Simulation summary

ZrNbN(100) in P4/nmm, No. 129, 4.9 Å slab by DFT-HSE06 (remark: doubtful: it includes the strain energy of another functional's geometry) => surface energy per unit area 2.44 J m⁻²